Computed values

HfTi2CN2 in I4mm
functional: MACE-MPA-0 (machine-learned potential)
C44: 163.0 GPa
Voigt-Reuss-Hill Poisson ratio ν$_{VRH}$: 0.235
polycrystalline P-wave velocity: 7.923 km/s
polycrystalline shear wave velocity: 4.665 km/s
elastic-constant Debye temperature T$_D$: 700.9 K

CaHfNi$_4$Si$_4$ in C2/m, #12, uniaxially strained by +2% along [100]
functional: DFT (PBEsol)
DOS within ~0.2 eV of E$_F$: 0.650 states/eV per atom
energy difference ΔE with respect to the unstrained lattice: 2.939 meV atom⁻¹
uniaxial stress σ (positive in tension): 3.419 GPa

Cs$_2$PbO$_3$ in Cmcm, #63
functional: SevenNet-0 (machine-learned potential)
volume per atom: 23.6 Å³ per atom

Zn$_2$CrMnF$_{10}$ in P2$_1$/c, #14
functional: PBE+U
ΔH$_f$: -2.75 eV atom⁻¹

Ta$_3$Al$_3$C$_5$ in P6$_3$/mmc, #194
functional: PET-OMat-S (machine-learned potential)
ΔH$_f$: -0.33 eV atom⁻¹

Sr$_2$TiSnO$_6$ in I4/m, #87, uniaxially strained by +1.6% along [100]
functional: MACE-MPA-0 (machine-learned potential)
energy difference ΔE with respect to the unstrained lattice: 2.139 meV atom⁻¹
uniaxial stress σ (positive in tension): 3.296 GPa

BiSb3Se2Te4 in Imm2, at 1.5 GPa
functional: r2SCAN meta-GGA
lattice constant a: 4.249 Å
length of lattice vector b: 6.310 Å
c lattice constant: 22.08 Å
density: 6.971 g/cm³
mean NN distance: 2.993 Å
shortest bond length from Se to its first coordination sphere: 2.944 Å

CaYScO$_4$ in I4mm, #107
functional: mBJ
directional harmonic mean hole mass ⟨1/m$_h$*⟩⁻¹: 1.691 m₀